We ran optB86b-vdW on a nanosheet of MoTaS₄ and found that its vacuum work function is 6.12 eV. We ran r²SCAN on the (11-20) face of Cr₂SbTe [P-6m2] (8.0 Å film) and found that its vacuum work function is 4.56 eV. When the (10-11) surface of MgAl4 [R-3m] (10.1 Å film) is calculated with GGA-PBE, the vacuum work function is 3.92 eV. We ran r²SCAN on a nanosheet of MoTa₄S₁₀ [Cm] (1 layer) and found that its vacuum work function is 5.99 eV. We ran r²SCAN on the (001) face of tetrapalladium sulfide [P-42₁c] (5.5 Å film) and found that its vacuum work function is 5.18 eV. We ran r²SCAN on the (001) surface of Mg2ZnSi2 [P2/c] (13.3 Å film) and found that its vacuum work function is 3.73 eV. When the (110) face of B2 rhodium aluminide (10.6 Å film) is calculated with GGA-PBEsol, the vacuum work function is 4.96 eV. When the (0001) face of Pb₂Mo [P6₂22] (7.6 Å film) is calculated with PW91, the vacuum work function is 3.50 eV. When a sheet of PdTaNbS6 [Cm] (1 layer) is calculated with LDA, the vacuum work function is 5.81 eV. We ran LDA on a nanosheet of SnGeTe₃Se and found that its vacuum work function is 5.39 eV. When a (111) film of Ni (about 12 Å thick) is calculated with GGA-PBEsol, the vacuum work function is 5.19 eV. We ran LDA on the (001) face of Al₁₂Mo [Im-3] (3.8 Å film) and found that its vacuum work function is 4.30 eV. We ran GGA-PBEsol on the (11-20) face of SnNiSb₂ [R3m] (4.2 Å film) and found that its vacuum work function is 4.60 eV. We ran GGA-PBE on the (111) face of fcc titanium (19.0 Å film) and found that its vacuum work function is 4.47 eV. Experiment gives Ti (hcp, P63/mmc) a work function of 4.33 eV. We ran GGA-PBE on the (100) face of NiCoIrSi₆ [I4mm] (7.7 Å film) and found that its vacuum work function is 4.81 eV. We ran GGA-PBEsol on the (001) face of MnP-type palladium monosilicide (12.2 Å film) and found that its vacuum work function is 4.62 eV. We ran PBE+D3(BJ) on a sheet of MoReS3Se [Pm] (2 layers) (remark: doubtful) and found that its vacuum work function is 4.15 eV. When the (010) face of TiNiSi-type CoMnSi (7.2 Å film) is calculated with LDA, the vacuum work function is 4.74 eV. We ran LDA on the (11-20) face of TaScC₂ [R-3m] (9.5 Å film) and found that its vacuum work function is 3.95 eV. When a (110) film of CuAl (about 10 Å thick, with Au for the outermost Al) is calculated with PBE+D3, the vacuum work function is 4.85 eV. We ran GGA-PBE on the (010) face of ordered W₀.₅Mo₀.₅Si₂ [P2₁/m] (6.8 Å film) and found that its vacuum work function is 4.12 eV. When the (11-20) face of θ-tantalum(III) nitride (8.8 Å film) is calculated with GGA-PBE, the vacuum work function is 4.44 eV. As measured, TaN (phase not stated) has a work function of 4.3 eV (film, approximate, gate metal). When neutral antisite Bi on the Se sublattice (next to 3 Bi) in a sheet of BiSbSe₃ (under +1.5% of biaxial strain in its plane, 35-atom cell) is calculated with RPBE (remark: doubtful), the vacuum work function is 5.22 eV. When the (010) surface of BaN2 [C2/c] (6.5 Å film) is calculated with r²SCAN, the vacuum work function is 1.82 eV.